DFT results

Calculations on one impact of a neutral 25 eV H atom on amorphous SiO2 with 1.4 free OH per nm² (incident along the normal, on a line that passes 0.34 Å from O 0.6 Å below the top and 1.46 Å from Si 1.2 Å below the top, slab at 0 K) with r2SCAN molecular dynamics (remark: the slab is thin for this impact; one trajectory, not a mean; a learned potential made the glass) yield a final E_k(remaining atoms) at t = 108 fs of 2.21 eV, a ΔPE at the last time step (108 fs) of 1.97 eV and an energy dissipated by the damping representing the surrounding solid by the end of the 108 fs run of 0.54 eV.
With r2SCAN ΔSCF on r2SCAN+rVV10 geometries, we obtain for an Ir atom (in C10H14IrO4; bonded to 4 O, and to 2 O of the surface) of the adsorbed product of the step O-H* + Ir(acac)3 → O-Ir(acac)2* + Hacac on hydroxylated m-HfO2(-111) slab with 2.3 singly coordinated and 2.3 bridge-bonded OH groups per nm² of surface (coverage = 0.76/nm2) (remark: not checked against measurements; the product may have lower forms; less sure for a transition metal in a compound) a core-level Ir 4f7/2 binding-energy shift (relative to Ir bonded to 6 O in gaseous Ir(acac)3) of 0.18 eV, an initial-state part of the Ir 4f7/2 shift (relative to Ir bonded to 6 O in gaseous Ir(acac)3) of 0.95 eV and a final-state (screening) part of the Ir 4f7/2 shift (relative to Ir bonded to 6 O in gaseous Ir(acac)3) of -0.77 eV.
With rev-vdW-DF2//r2SCAN+rVV10, we obtain for the etch step (*Si)GeBr3 + Br(g) → *Si• + GeBr4(g) (Br• breaking the last Ge-Si back bond, from the Ge side) on Si(111) with one H on each top Si atom (1.15 nm² surface cell) (remark: r2SCAN+rVV10 missed its lab check on barriers; a barrierless path may exist; semilocal DFT tends to lower or remove radicals' barriers; without the halogen atom's spin-orbit coupling) an apparent activation barrier relative to the separated reactants of -0.06 eV.